Q: What does AM05 give for monoclinic ordered InP0.5As0.5 (No. 8)?
A: The ΔHf is -0.22 eV/atom.

Q: What does PBEsol give for cubic Co2ZnS4 (No. 227)?
A: The ΔHf is -0.61 eV/atom.

Q: What does MS2 give for rock-salt vanadium nitride (No. 225)?
A: The ΔHf is -0.99 eV/atom.
Measurements on it find a formation enthalpy of -52 kcal/mol (298 K).

Task: estimate the PW91 result for trigonal SnSi2CGe2 (No. 156) (remark: doubtful: it includes the strain energy of another functional's geometry).
Answer: ΔHf 0.48 eV/atom

Q: What does PET-MAD-S 1.6 (machine-learned potential) give for trigonal AlIn5N6 (No. 156)?
A: The ΔHf is -0.31 eV/atom.

Task: estimate the revPBE result for orthorhombic Ru2SrPbO6 (No. 44).
Answer: ΔHf -1.32 eV/atom

Q: What does WC give for orthorhombic ReTiB (No. 69)?
A: The ΔHf is -0.67 eV/atom.

Q: What does AM05 give for Zn5S3Se2 (I-4m2)?
A: The ΔHf is -0.71 eV/atom.

Task: estimate the r²SCAN+D3(BJ) result for monoclinic zirconium tetraiodide (ZrI4) (No. 13).
Answer: ΔHf -1.36 eV/atom
Experiment gives ZrI4 (phase not stated) a formation enthalpy of -485.3 kJ/mol (298 K).

Q: What does PET-OMat-S (machine-learned potential) give for tetragonal In3P2As (No. 119)?
A: The ΔHf is -0.23 eV/atom.

Q: What does PBE give for hexagonal ordered Mg0.75Cd0.25S (No. 187)?
A: The ΔHf is -1.14 eV/atom.

Task: estimate the PBE result for monoclinic Pd2PtTiSi4 (No. 6) (remark: doubtful: it includes the strain energy of another functional's geometry).
Answer: ΔHf -0.49 eV/atom

Q: What does SevenNet-0 (machine-learned potential) give for monoclinic ordered Cd0.875Hg0.125Te (No. 8)?
A: The ΔHf is -0.45 eV/atom.

Task: estimate the LDA result for tetragonal NbBiPb2O6 (No. 123) (remark: doubtful: it includes the strain energy of another functional's geometry).
Answer: ΔHf -1.74 eV/atom

Q: What does r2SCAN give for tetragonal ZrHf3CN3 (No. 107) (remark: doubtful: it includes the strain energy of another functional's geometry)?
A: The ΔHf is -1.83 eV/atom.

Q: What does PBE give for monoclinic AlGaLu2O6 (No. 12) (remark: doubtful: it includes the strain energy of another functional's geometry)?
A: The ΔHf is -2.79 eV/atom.